First-principles data

DFT-r2SCAN run on Si dangling bond (backed by three O) with added Br near the interface of SiO2 on Si0.75Ge0.25(110) strained to Si, 4.3 Å into the a-SiO₂ from interface 2 (remark: one site in one model; shallow levels aren't counted; a lower structure may be missing) finished: charge state stable throughout the band gap of Si₀.₇₅Ge₀.₂₅ = 0.00 e
LAK on r2SCAN geometries run on amorphous 1:4:1 indium-gallium-zinc oxide, H atom (of a hydroxyl; nearest O at 0.963 and 2.13 Å; its O has Ga at 2.03 Å (which has 5 O), In at 2.22 Å (6 O), In at 2.23 Å (5 O)) at interstitial H (charge +1; as a hydroxyl; nearest metals Zn at 2.4 Å, Ga at 2.5 Å, Ga at 2.5 Å, In at 2.7 Å and In at 2.8 Å) (remark: such values missed their lab check, which had only other elements; a learned potential made the glass) finished: C_Q(²H) = 0.304 MHz, electric field gradient asymmetry parameter = 0.03